Simulation summary

TASK run on rubidium strontium zinc sulfide Rb2SrZn2S4 (C2/m) (remark: doubtful) finished: directionally averaged hole effective mass (harmonic mean) = 1.116 m_0
rev-vdW-DF2 run on Zr2Sn2S5Se3 (P3m1), at 4 GPa finished: volume per atom = 22 Å³ per atom
PBEsol run on RbCdCl2Br (P4/mmm), -1% uniaxial strain along [001] finished: theoretical band gap Eg = 1.2 eV
PBEsol run on In4Al3P5As2 (R3m), at 6 GPa finished: theoretical minimum direct band gap = 1.236 eV
r²SCAN+rVV10 run on SiSe (P63mc) finished: formation enthalpy = 0.3 eV/atom
MS-B86bl run on titanium gallium oxide Ti6Ga2O (Fm-3m) finished: formation enthalpy = -0.9 eV/atom
HSE06 run on magnesium scandium aluminum telluride MgScAlTe4 (I-4), -0.5% uniaxial strain along [110] finished: cell length c = 12.65 angstrom, density ρ = 4.149 g/cm³, average distance from each atom to its closest neighbor = 2.679 angstrom, shortest Sc–X distance (X in the first shell) = 2.799 angstrom, maximum distance from Sc to its first-shell neighbors = 2.801 angstrom, average strain perpendicular to the loading direction = 0.140 %
LDA run on Al4SnSiTe2 (I-4), -1% biaxial strain in the (001) plane finished: theoretical minimum direct band gap = 0.951 eV
AM05 run on ZnY2Cu2 (P4/mbm) (remark: doubtful) finished: DOS near EF (about ±0.2 eV) = 0.825 states/eV per atom
HSE06+D3 run on carbon diselenide (P42/mnm), at 0.5 GPa finished: volume per atom = 31 Å³ per atom
r2SCAN run on manganese mononitride (I4/mmm), +2% biaxial strain in the (001) plane finished: volume per atom = 9 Å³ per atom
LDA run on silver mercury aluminum sulfide AgHg2AlS4 (I-42m) (remark: doubtful: it includes the strain energy of another functional's geometry) finished: formation enthalpy = -0.5 eV/atom